{"formula": "antipolar orthorhombic (Pbca) HfO₂ with Al on 6.25% of cation sites, compensating vacancies on 1.56% and uncompensated vacancies on 1.56% of O sites", "case": "fully relaxed, single Hf₃₀Al₂O₆₂ SQS", "xc": "LDA", "remark": "not checked against measurements", "energy relative to the polar Pca21 phase [meV per formula unit]": 12.0}
{"formula": "tetragonal (P42/nmc) HfO2 with Sc on 6.25% of the cation sites and F on 3.12% of the anion sites", "case": "stress-free, one quasi-random Hf30Sc2O62F2 cell", "xc": "r2SCAN", "remark": "the same calculation in r2SCAN+rVV10 missed its lab check", "energy relative to the polar Pca21 phase [meV per formula unit]": 78.6}
{"formula": "monoclinic (P21/c) ZrO2 with Si on 6.25% of the cation sites", "case": "stress-free, one quasi-random Zr30Si2O64 cell", "xc": "r2SCAN", "remark": "not checked against measurements", "energy relative to the polar Pca21 phase [meV per formula unit]": -43.4}
{"formula": "tetragonal (P42/nmc) Hf₀.₅Zr₀.₅O₂ doped with Mo on 12.5% of the cation sites and charge-compensating vacancies on 6.25% of the cation sites", "case": "fully relaxed, single Zr₁₄Hf₁₂Mo₄O₆₄ SQS", "xc": "LDA", "remark": "the same calculation in r2SCAN+rVV10 missed its lab check; the tetragonal cell is distorted, and is tetragonal only on average", "energy relative to the polar Pca21 phase [meV per formula unit]": -29.6}
{"formula": "ZrO₂ in the antipolar Pbca phase with Sn substituting on 6.25% of cation sites and uncompensated V_O on 1.56% of O sites", "case": "fully relaxed, single Zr₃₀Sn₂O₆₃ SQS", "xc": "r²SCAN+rVV10", "remark": "not checked against measurements", "energy relative to the polar Pca21 phase [meV per formula unit]": -7.8}
{"formula": "tetragonal P42/nmc HfO₂ with Lu and Nb substituting 6.25% and 6.25% of the cations, respectively", "case": "fully relaxed, single Hf₂₈Lu₂Nb₂O₆₄ SQS", "xc": "PBEsol", "remark": "the same calculation in r2SCAN+rVV10 missed its lab check", "energy relative to the polar Pca21 phase [meV per formula unit]": 55.9}
{"formula": "non-polar orthorhombic (Pbcn) HfO2 with Y on 6.25% of the cation sites, Sc on 6.25% of the cation sites and compensating vacancies on 3.12% of the O sites", "case": "stress-free, one quasi-random Hf28Y2Sc2O62 cell", "xc": "HSE06 on r²SCAN+rVV10 geometries", "remark": "not checked against measurements", "energy relative to the polar Pca21 phase [meV per formula unit]": 44.7}
{"formula": "HfO₂ in the monoclinic P21/c structure, Si content 3.12% of cation sites, uncompensated oxygen-vacancy content 1.56% of oxygen sites", "case": "fully relaxed, single Hf₃₁SiO₆₃ SQS", "xc": "r²SCAN+rVV10", "remark": "not checked against measurements", "energy relative to the polar Pca21 phase [meV per formula unit]": -37.4}
{"formula": "Ti-doped tetragonal ZrO₂ (P42/nmc) with 3.12% of the cation sites substituted", "case": "fully relaxed, single Zr₃₁TiO₆₄ SQS", "xc": "PBEsol", "remark": "the same calculation in r2SCAN+rVV10 missed its lab check", "energy relative to the polar Pca21 phase [meV per formula unit]": 21.2}
{"formula": "P21/c monoclinic Hf₀.₅Zr₀.₅O₂ with 12.5% Al and 6.25% Ge cation-site substitution and 3.12% compensating O-site vacancies", "case": "fully relaxed, single Hf₁₃Zr₁₃Al₄Ge₂O₆₂ SQS", "xc": "HSE06 on r²SCAN+rVV10 geometries", "remark": "not checked against measurements; the polar phase is strongly distorted", "energy relative to the polar Pca21 phase [meV per formula unit]": -85.6}
{"formula": "bismuth-doped HfO₂, monoclinic P21/c polymorph, 12.5% cation-site substitution, 3.12% of O sites vacant as compensation", "case": "fully relaxed, single Hf₂₈Bi₄O₆₂ SQS", "xc": "LDA", "remark": "not checked against measurements", "energy relative to the polar Pca21 phase [meV per formula unit]": -13.3}
{"formula": "antipolar Pbca phase of ZrO₂ with 12.5% cation-site Ga and 6.25% anion-site F substitution", "case": "fully relaxed, single Zr₂₈Ga₄O₆₀F₄ SQS", "xc": "PBEsol", "remark": "not checked against measurements", "energy relative to the polar Pca21 phase [meV per formula unit]": 11.5}
{"formula": "tetragonal (P42/nmc) ZrO₂ doped with V on 12.5% of the cation sites and charge-compensating vacancies on 3.12% of the cation sites", "case": "fully relaxed, single Zr₂₇V₄O₆₄ SQS", "xc": "LDA", "remark": "the same calculation in r2SCAN+rVV10 missed its lab check; the tetragonal cell is distorted, and is tetragonal only on average", "energy relative to the polar Pca21 phase [meV per formula unit]": -30.2}
{"formula": "non-polar orthorhombic Hf₀.₅Zr₀.₅O₂ (space group Pbcn) co-doped with 6.25 cat.% Al and 6.25 cat.% Ta", "case": "fully relaxed, single Hf₁₄Zr₁₄Al₂Ta₂O₆₄ SQS", "xc": "r²SCAN+rVV10", "remark": "not checked against measurements", "energy relative to the polar Pca21 phase [meV per formula unit]": 43.4}
{"formula": "P42/nmc-phase HfO₂ with 3.12% Sn cation substitution and uncompensated vacancies on 3.12% of the O sites", "case": "fully relaxed, single Hf₃₁SnO₆₂ SQS", "xc": "HSE06 on r²SCAN+rVV10 geometries", "remark": "the same calculation in r2SCAN+rVV10 missed its lab check", "energy relative to the polar Pca21 phase [meV per formula unit]": 42.4}
{"formula": "antipolar orthorhombic (Pbca) Hf0.5Zr0.5O2 with Gd on 12.5% of the cation sites, Ce on 6.25% of the cation sites and compensating vacancies on 3.12% of the O sites", "case": "stress-free, one quasi-random Hf13Zr13Gd4Ce2O62 cell", "xc": "r²SCAN+rVV10", "remark": "not checked against measurements; the polar phase is strongly distorted; a more distorted form of the stress-free polar phase is lower; the antipolar phase is strongly distorted", "energy relative to the polar Pca21 phase [meV per formula unit]": -19.0}
{"formula": "non-polar orthorhombic (Pbcn) HfO2 with Mn on 3.12% of the cation sites and compensating vacancies on 1.56% of the O sites", "case": "stress-free, one quasi-random Hf31MnO63 cell", "xc": "r2SCAN", "remark": "not checked against measurements", "energy relative to the polar Pca21 phase [meV per formula unit]": 37.1}
{"formula": "Hf₀.₅Zr₀.₅O₂ in the antipolar orthorhombic Pbca structure with a non-compensated O vacancy content of 3.12% (per O site)", "case": "fully relaxed, single Hf₁₆Zr₁₆O₆₂ SQS", "xc": "HSE06 on r²SCAN+rVV10 geometries", "remark": "not checked against measurements", "energy relative to the polar Pca21 phase [meV per formula unit]": -12.9}
{"formula": "bismuth-doped tetragonal HfO₂ (space group P42/nmc) with Bi on 6.25% of its cation sites and compensating vacancies on 1.56% of its O sites", "case": "fully relaxed, single Hf₃₀Bi₂O₆₃ SQS", "xc": "r2SCAN", "remark": "the same calculation in r2SCAN+rVV10 missed its lab check; the tetragonal cell is distorted, and is tetragonal only on average", "energy relative to the polar Pca21 phase [meV per formula unit]": 44.8}
{"formula": "Te-doped tetragonal Hf₀.₅Zr₀.₅O₂ (P42/nmc) with 3.12% of the cation sites substituted", "case": "fully relaxed, single Zr₁₆Hf₁₅TeO₆₄ SQS", "xc": "LDA", "remark": "the same calculation in r2SCAN+rVV10 missed its lab check", "energy relative to the polar Pca21 phase [meV per formula unit]": 45.4}
{"formula": "P21/c ZrO₂ with 9.38% of the cations replaced by Ge", "case": "fully relaxed, single Zr₂₉Ge₃O₆₄ SQS", "xc": "PBEsol", "remark": "not checked against measurements; the polar phase is strongly distorted", "energy relative to the polar Pca21 phase [meV per formula unit]": -39.8}
{"formula": "samarium-doped Hf₀.₅Zr₀.₅O₂, monoclinic P21/c polymorph, 18.8% cation-site substitution, 4.69% of O sites vacant as compensation", "case": "fully relaxed, single Hf₁₃Zr₁₃Sm₆O₆₁ SQS", "xc": "PBEsol", "remark": "not checked against measurements; the polar phase is strongly distorted; a more distorted form of the stress-free polar phase is lower", "energy relative to the polar Pca21 phase [meV per formula unit]": -19.9}
{"formula": "manganese-doped tetragonal Hf₀.₅Zr₀.₅O₂ (space group P42/nmc) with Mn on 9.38% of its cation sites and compensating vacancies on 4.69% of its O sites", "case": "fully relaxed, single Zr₁₅Hf₁₄Mn₃O₆₁ SQS", "xc": "LDA", "remark": "the same calculation in r2SCAN+rVV10 missed its lab check; the tetragonal cell is distorted, and is tetragonal only on average; an electronic state is unsure", "energy relative to the polar Pca21 phase [meV per formula unit]": -31.3}
{"formula": "6.25 cat.% Al-doped tetragonal (P42/nmc) HfO₂ with charge-compensating vacancies on 1.56% of the oxygen sites and the dopants filling consecutive cation planes perpendicular to the c axis of the polar phase", "case": "unstrained Hf₃₀Al₂O₆₃ supercell", "xc": "r2SCAN", "remark": "the same calculation in r2SCAN+rVV10 missed its lab check; the tetragonal cell is distorted, and is tetragonal only on average", "energy relative to the polar Pca21 phase [meV per formula unit]": 18.9}